DFT results

Heusler ScPd2Sn (Fm-3m), Ta substituting for Sc, 1 in 8
functional: r²SCAN+SOC
substitution energy E_sub: 2.21 eV

YTaN2 (No. 194), point defect La_Y, 1 in every 8 substituted
functional: HSE06 hybrid DFT
remark: doubtful: it includes the strain energy of another functional's geometry
substitution energy E_sub: 1.72 eV

MoN (P63/mmc), Pb substituting for Mo (site 2 of 2), 1 in 16
functional: r2SCAN meta-GGA
substitution energy E_sub: 6.44 eV

Na3B20 (P2/m), F substituting for B (site 2 of 6), 1 in 40
functional: r2SCAN meta-GGA
substitution energy E_sub: 0.68 eV

Si4C (No. 5), point defect Bi_Si (site 4 of 5), 1 in every 32 substituted
functional: DFT-LDA
remark: doubtful: it includes the strain energy of another functional's geometry
substitution energy E_sub: 2.35 eV

zinc-blende GaN (F-43m), Sc substituting for Ga, 1 in 16
functional: HSE06 hybrid DFT
remark: doubtful: it includes the strain energy of another functional's geometry
substitution energy E_sub: -1.87 eV

Li2NiO6I (No. 146), point defect Cu_Ni, 1 in every 4 substituted
functional: HSE06 hybrid DFT
remark: doubtful: it includes the strain energy of another functional's geometry
substitution energy E_sub: 0.48 eV

Zr2TaSiC4 (No. 156), point defect P_Si, 1 in every 4 substituted
functional: PET-OMAD-S (machine-learned potential)
substitution energy E_sub: 1.14 eV

Ni5Cu3In4 (No. 156), point defect Cd_In (next to 3 Cu, 3 In and 8 Ni), 1 in every 12 substituted
functional: HSE06 hybrid DFT
remark: doubtful: it includes the strain energy of another functional's geometry
substitution energy E_sub: 0.51 eV

PdCuF6 (No. 148), point defect Au_Cu, 1 in every 4 substituted
functional: DFT (PBEsol)
substitution energy E_sub: 2.51 eV

beta-lead dioxide, point defect Rh_Pb, 1 in every 8 substituted
functional: rSCAN
remark: doubtful: it includes the strain energy of another functional's geometry
substitution energy E_sub: 0.97 eV

V3B2 (P4/mbm), Te substituting for B, 1 in 12
functional: OFR2
remark: doubtful: it includes the strain energy of another functional's geometry
substitution energy E_sub: 5.58 eV